First-principles data

At the Boltzmann equation in PET-MAD, on a structure that the potential relaxed and DFT didn't, with Y's mass set to 138.9 level, LaYZn2P2O2 in R3m (temperature: 300, mass of: Y, mass: 138.9) shows a share of the lattice thermal conductivity that is tunnelling between modes at 300 K by the Boltzmann equation in a learned potential, with one element's mass changed of 2.55 %, a share of the heat-carrying phonons' scattering that is by four-phonon collisions at 300 K by the Boltzmann equation in a learned potential, with one element's mass changed of 7.1 %, a free path beyond which half of the heat is carried at 300 K by the Boltzmann equation in a learned potential, with one element's mass changed of 37.7 nm, a lattice thermal conductivity along a at 300 K by the Boltzmann equation in a learned potential, with one element's mass changed of 7.27 W/(m K), a lattice thermal conductivity along b at 300 K by the Boltzmann equation in a learned potential, with one element's mass changed of 7.27 W/(m K) and a lattice thermal conductivity along c at 300 K by the Boltzmann equation in a learned potential, with one element's mass changed of 3.31 W/(m K). According to Boltzmann equation in PET-MAD, on a structure that the potential relaxed and DFT didn't, with Pt's mass set to 72.6, triclinic LiPtAsO5 in P-1 (temperature: 300, mass of: Pt, mass: 72.6) has a share of the lattice thermal conductivity that is tunnelling between modes at 300 K by the Boltzmann equation in a learned potential, with one element's mass changed of 1.36 %, a share of the heat-carrying phonons' scattering that is by four-phonon collisions at 300 K by the Boltzmann equation in a learned potential, with one element's mass changed of 3.5 %, a free path beyond which half of the heat is carried at 300 K by the Boltzmann equation in a learned potential, with one element's mass changed of 81.5 nm, a lattice thermal conductivity along a at 300 K by the Boltzmann equation in a learned potential, with one element's mass changed of 38.13 W/(m K), a lattice thermal conductivity along b at 300 K by the Boltzmann equation in a learned potential, with one element's mass changed of 33.55 W/(m K) and a lattice thermal conductivity along c at 300 K by the Boltzmann equation in a learned potential, with one element's mass changed of 19.01 W/(m K). At the Boltzmann equation in PET-MAD, on a structure that the potential relaxed and DFT didn't, with Li's mass set to 23 level, orthorhombic Li2Ge2O5 in Imm2 (temperature: 300, mass of: Li, mass: 23.0) shows a share of the lattice thermal conductivity that is tunnelling between modes at 300 K by the Boltzmann equation in a learned potential, with one element's mass changed of 1.60 %, a share of the heat-carrying phonons' scattering that is by four-phonon collisions at 300 K by the Boltzmann equation in a learned potential, with one element's mass changed of 5.1 %, a free path beyond which half of the heat is carried at 300 K by the Boltzmann equation in a learned potential, with one element's mass changed of 42.2 nm, a lattice thermal conductivity along a at 300 K by the Boltzmann equation in a learned potential, with one element's mass changed of 32.43 W/(m K), a lattice thermal conductivity along b at 300 K by the Boltzmann equation in a learned potential, with one element's mass changed of 9.43 W/(m K) and a lattice thermal conductivity along c at 300 K by the Boltzmann equation in a learned potential, with one element's mass changed of 6.59 W/(m K). At the Boltzmann equation in PET-MAD, on a structure that the potential relaxed and DFT didn't, with In's mass set to 69.7 level, cubic LiCo4InO8 in F-43m (temperature: 300, mass of: In, mass: 69.7) shows a share of the lattice thermal conductivity that is tunnelling between modes at 300 K by the Boltzmann equation in a learned potential, with one element's mass changed of 1.36 %, a share of the heat-carrying phonons' scattering that is by four-phonon collisions at 300 K by the Boltzmann equation in a learned potential, with one element's mass changed of 3.4 %, a free path beyond which half of the heat is carried at 300 K by the Boltzmann equation in a learned potential, with one element's mass changed of 112.0 nm, a lattice thermal conductivity along a at 300 K by the Boltzmann equation in a learned potential, with one element's mass changed of 33.52 W/(m K), a lattice thermal conductivity along b at 300 K by the Boltzmann equation in a learned potential, with one element's mass changed of 33.52 W/(m K) and a lattice thermal conductivity along c at 300 K by the Boltzmann equation in a learned potential, with one element's mass changed of 33.52 W/(m K). According to Boltzmann equation in PET-OMat, on a structure that the potential relaxed and DFT didn't, with Ga's mass set to 52, cubic MgGa2O4 in Fd-3m (temperature: 300, mass of: Ga, mass: 52.0) has a share of the lattice thermal conductivity that is tunnelling between modes at 300 K by the Boltzmann equation in a learned potential, with one element's mass changed of 4.66 %, a share of the heat-carrying phonons' scattering that is by four-phonon collisions at 300 K by the Boltzmann equation in a learned potential, with one element's mass changed of 2.7 %, a free path beyond which half of the heat is carried at 300 K by the Boltzmann equation in a learned potential, with one element's mass changed of 72.6 nm, a lattice thermal conductivity along a at 300 K by the Boltzmann equation in a learned potential, with one element's mass changed of 18.67 W/(m K), a lattice thermal conductivity along b at 300 K by the Boltzmann equation in a learned potential, with one element's mass changed of 18.67 W/(m K) and a lattice thermal conductivity along c at 300 K by the Boltzmann equation in a learned potential, with one element's mass changed of 18.67 W/(m K). At the Boltzmann equation in PET-MAD, on a structure that the potential relaxed and DFT didn't, with Li's mass set to 1 level, hexagonal LiTaO2 in P6_3/mmc (temperature: 300, mass of: Li, mass: 1.0) shows a share of the lattice thermal conductivity that is tunnelling between modes at 300 K by the Boltzmann equation in a learned potential, with one element's mass changed of 0.17 %, a share of the heat-carrying phonons' scattering that is by four-phonon collisions at 300 K by the Boltzmann equation in a learned potential, with one element's mass changed of 6.0 %, a free path beyond which half of the heat is carried at 300 K by the Boltzmann equation in a learned potential, with one element's mass changed of 95.9 nm, a lattice thermal conductivity along a at 300 K by the Boltzmann equation in a learned potential, with one element's mass changed of 89.16 W/(m K), a lattice thermal conductivity along b at 300 K by the Boltzmann equation in a learned potential, with one element's mass changed of 89.16 W/(m K) and a lattice thermal conductivity along c at 300 K by the Boltzmann equation in a learned potential, with one element's mass changed of 12.43 W/(m K). According to Boltzmann equation in PET-MAD, on a structure that the potential relaxed and DFT didn't, with As's mass set to 209, monoclinic La3AsO3 in C2/m (temperature: 300, mass of: As, mass: 209.0) has a share of the lattice thermal conductivity that is tunnelling between modes at 300 K by the Boltzmann equation in a learned potential, with one element's mass changed of 5.34 %, a share of the heat-carrying phonons' scattering that is by four-phonon collisions at 300 K by the Boltzmann equation in a learned potential, with one element's mass changed of 7.1 %, a free path beyond which half of the heat is carried at 300 K by the Boltzmann equation in a learned potential, with one element's mass changed of 26.1 nm, a lattice thermal conductivity along a at 300 K by the Boltzmann equation in a learned potential, with one element's mass changed of 2.99 W/(m K), a lattice thermal conductivity along b at 300 K by the Boltzmann equation in a learned potential, with one element's mass changed of 5.90 W/(m K) and a lattice thermal conductivity along c at 300 K by the Boltzmann equation in a learned potential, with one element's mass changed of 2.33 W/(m K). According to Boltzmann equation in PET-MAD, on a structure that the potential relaxed and DFT didn't, with Al's mass set to 69.7, rhombohedral ZnAlON in R3m (temperature: 300, grain: 20, mass of: Al, mass: 69.7) has a share of the lattice thermal conductivity that is tunnelling between modes at 300 K by the Boltzmann equation in a learned potential, with one element's mass changed of 0.68 %, a share of the heat-carrying phonons' scattering that is by four-phonon collisions at 300 K by the Boltzmann equation in a learned potential, with one element's mass changed of 4.8 %, a free path beyond which half of the heat is carried at 300 K by the Boltzmann equation in a learned potential, with one element's mass changed of 228.3 nm, a lattice thermal conductivity along a at 300 K by the Boltzmann equation in a learned potential, with one element's mass changed of 69.53 W/(m K), a lattice thermal conductivity along b at 300 K by the Boltzmann equation in a learned potential, with one element's mass changed of 69.53 W/(m K) and a lattice thermal conductivity along c at 300 K by the Boltzmann equation in a learned potential, with one element's mass changed of 61.33 W/(m K).